With PET-MAD-S 1.6 (machine-learned potential), we obtain for B4NP2As in P3m1 a bulk elastic modulus of 179 GPa. With WC, we obtain for Cr2Al in P-3m1 (spins 120° spiral) (remark: doubtful: it includes the strain energy of another functional's geometry) an energy relative to the ferromagnetically initialized state of 0.019 meV per Cr atom. With DFT (r2SCAN), we obtain for Nb5MoCo4 in P4/mmm (-1.5% biaxial strain in the (001) plane) a volume per atom of 14.3 Å³/atom. Calculations on Ta$_{3}$FePd in Cmme, No. 67 with hybrid DFT (HSE06) (remark: doubtful: it includes the strain energy of another functional's geometry) yield a formation energy per atom of -0.16 eV/atom. With TPSS, we obtain for BAlN2 in Pca21 (-1.5% biaxial strain in the (001) plane) a conduction-band effective mass of 0.52 m_e. With DFT-PBEsol, we obtain for BaAgPb$_{6}$ in P4/mmm, No. 123 a lowest optical phonon frequency at Γ (imaginary shown as negative) of 21.60 cm⁻¹. With DFT (r2SCAN), we obtain for V$_{2}$CrRh$_{9}$ in P4/mmm, No. 123 (at the lattice parameters of V$_{2}$CrCo$_{9}$) a transverse wave speed c$_{T}$ in a polycrystalline solid of 4.963 km/s and an elastic Debye temperature θ$_{D}$ of 756.9 K. With DFT-PBEsol, we obtain for Sr$_{4}$N$_{2}$HBr in R$\bar{3}$m, No. 166 a conduction-band effective mass of 0.78 m_e. With r2SCAN+rVV10, we obtain for Pb$_{2}$In$_{2}$S$_{3}$Po$_{2}$ in P$\bar{3}$m1, No. 164 ((0001) in-plane biaxial strain of +0.8%) (remark: doubtful: the gap is so narrow that the bands may be crossed or inverted) a calculated E$_{gap}$ of 0.13 eV. Calculations on CrSbBi in C2/m with MACE-MPA-0 (machine-learned potential) (remark: doubtful: it includes the strain energy of another functional's geometry) yield a formation energy per atom of 0.17 eV/atom. With DFT-PBEsol, we obtain for CoPt6Fe5 in Cmmm (at 2.5 GPa) a magnetization M of 1.53 Bohr magnetons per atom. Calculations on AgH$_{4}$WNTe$_{4}$ in I$\bar{4}$, No. 82 with HSE06+D3 yield a calculated smallest valence-to-conduction band gap at the same k-point of 1.347 eV.